InP containing 1×10¹⁵ cadmium atoms per cm³ and subjected to +0.6% strain | effective-mass theory with HSE06 parameters and dopant level | dopant binding energy E<sub>B</sub> 39.5 meV
NaAlGe<sub>3</sub>O<sub>8</sub> (space group Cm) | r2SCAN meta-GGA | density 4.95 g/cm^3 | cohesive energy per atom 5.14 eV per atom
Σ5(210) Cu boundary containing Y solute | Our DFT code (PBE) | separation work 2.45 J/m2 | solute segregation energy -1.58 eV per solute | embrittling energy -0.269 eV per solute | energy of segregation of the least tightly bound solute -1.58 eV
SrGaGeH (space group P3m1) | r²SCAN+rVV10 | E<sub>f</sub> -0.61 eV per atom
ScAlGe (space group Cmcm) | r2SCAN meta-GGA | volume per atom 17.9 Å³ per atom
TaMo (B<sub>2</sub>) with the Mo-richness parameter set to 0 | Quantum ESPRESSO (PBE, unrelaxed) | mean specific surface energy 2.77 J/m2 | scatter in the work function φ 259 meV
rubidium niobate (space group R3m) | HSE06 hybrid DFT | calculated electronic band gap 4.01 eV
20-micron zincblende BN film with a doping level of 5 x 10^15 cm^-3 | DFT (PBEsol) | formation energy with respect to the binary compounds 0.0 meV per atom
CsNi2Sn6 (space group P4/mbm) | DFT (PBE) | calculated electronic band gap 0.00 eV
Ru: the Ru(0001) surface with 1 O, 2 Ru and 1 H added, structure dc8448 | r2SCAN meta-GGA | energy relative to the initial configuration -0.96 eV
SnS with 50% SnSe, doped with 10^16.4 cm⁻³ Na, grown at 400 °C with anion share 1 | VASP (PBEsol with hybrid band edges) | log10 hole carrier concentration (cm-3) 18.70 | log₁₀ of the solubility C<sub>sol</sub> in cm⁻³ 19.90 | chemical potential excess over saturation -0.644 eV
MgZnSeTe/Ga<sub>3</sub>InPAs<sub>3</sub> heterostructure with a cation-first interface and +2.25% strain in Ga<sub>3</sub>InPAs<sub>3</sub> | Our DFT code (PBE) (remark: positive if it keeps its carrier in the second material) | valence-band offset ΔE<sub>v</sub> 0.870 eV | ΔE<sub>c</sub> 0.259 eV
Ni<sub>2</sub>Ta<sub>9</sub>S<sub>6</sub> (space group P-62m) | r2SCAN meta-GGA | equilibrium crystal shape (ECS) elongation 1.47 | flatness of the minimum-surface-energy crystal shape 1 | proportion of the equilibrium particle surface occupied by the dominant facet type 59 % | ⟨γ⟩_Wulff 1.45 J/m2 | E<sub>f</sub> of a 5 nm nanoparticle -0.635 eV per atom | equilibrium crystal shape (ECS) sphericity Ψ 0.92
0.2% compressively strained Ag(100)/NiO/NiO/NiO stack | VASP (PBE+U) | E<sub>vac</sub> − E<sub>F</sub> 3.53 eV | ordering energy (ΔE<sub>ord</sub>) 60.8 meV | separation work 0.462 J/m2
beryllium molybdate (space group P3<sub>1</sub>21) | r2SCAN meta-GGA | hole self-trapping energy 0.48 eV | depth of the hole polaron level 1.40 eV
MgMoO<sub>3</sub> (space group C2/m) | r2SCAN meta-GGA | density 5.12 g/cm^3 | decomposition energy (negative if stable) 91 meV per atom | cohesive energy per atom 5.54 eV per atom
InZrF<sub>7</sub> (space group P2<sub>1</sub>) | r²SCAN+rVV10 | volume per atom 13.7 Å³ per atom
Tl<sub>2</sub>BeTe<sub>2</sub> (space group P-4m2) | HSE06 hybrid DFT | calculated electronic band gap 0.00 eV
NaLu<sub>3</sub>C (space group P-3m1) | r²SCAN+rVV10 | volume per atom 24.8 Å³ per atom
(1 1 2)-oriented LaIrSi surface (space group I4<sub>1</sub>md) | PET-MAD | N<sub>2</sub> dissociation TS energy from a machine-learning potential on structures it optimized 0.31 eV | E<sub>ads</sub>(N<sub>2</sub>, molecular) (MLIP energies and geometries) -0.79 eV | machine-learned force field (MLFF) energy of side-by-side N<sub>2</sub> dissociation products at MLFF-optimized geometries -0.57 eV
BiCdSbO<sub>6</sub> (space group P312) | r²SCAN+rVV10 | magnetic moment per atom 0.00 μ_B/atom
O–Ge defect in Si (thickness 1.9 µm, doping 2e14 cm⁻³) | VASP (PBE, full mesh) | first level above the VBM 0.884 eV | trap depth E<sub>c</sub> − E<sub>t</sub> of the last level 0.270 eV | decimal logarithm of the dark-current density J<sub>d</sub> -19.0 A/cm²
GdSCl (space group Pmmn) | r²SCAN+rVV10 | density 4.61 g/cm^3 | decomposition energy (negative if stable) 38 meV per atom | cohesive energy per atom 5.38 eV per atom
Cl/Si<sub>1</sub>Ge<sub>4</sub>Si<sub>1</sub>/NC under 1% tensile strain at a hole sheet density of 2.45×10¹³ cm⁻² | VASP (PBE, rigid bands) | Stark contribution to the band-gap shift -40 meV | gate bias (V<sub>G</sub>) -2.62 V | capacitance equivalent thickness 1.71 nm
YPd<sub>2</sub>Al<sub>3</sub> (space group P6/mmm) | r2SCAN meta-GGA | E<sub>f</sub> -0.90 eV per atom
fourfold-coordinated vacancy in Y<sub>2</sub>O<sub>3</sub> at Δμ(O) = −3 eV | VASP (PBEsol, Makov-Payne) | first-electron trap depth 2.10 eV | photoionization energy of the first trapped electron 2.92 eV | E<sub>b</sub> 0.000 eV
InAs: the InAs(110) surface with 1 O and 1 Si added, structure 1bb8fd | r2SCAN meta-GGA | energy relative to the initial configuration -1.00 eV
CrB-type ZrAl, temperature: 1200 | PET-MAD | average linear CTE (300–1200 K, MD with a universal MLIP) 10.4 10⁻⁶/K | difference between the highest and lowest axial thermal expansion coefficients over 300–1200 K from molecular dynamics with a universal machine-learning potential 5.8 10⁻⁶/K
Ag2Cd3Cl8 (space group R-3m), (0001) surface | r²SCAN+rVV10 | ionization potential 6.49 eV
(0 0 1)-oriented PrFeSi<sub>2</sub> surface (space group P2<sub>1</sub>/m) | r2SCAN meta-GGA | vacuum work function 4.31 eV
GaAs containing 10^18.4 Zn atoms/cm³, grown at 400 °C and anion richness 0.6 (0 = anion-poor, 1 = anion-rich) | VASP (PBEsol) (remark: an upper limit) | log10 of the compensating charge density in cm⁻³ 12
KScO<sub>2</sub> (space group R-3m) | NEVPT2 | ⁴A2→⁴T2 transition energy of Cr³⁺ 1.92 eV | Cr(III) ⁴T1(F) vertical excitation energy 2.91 eV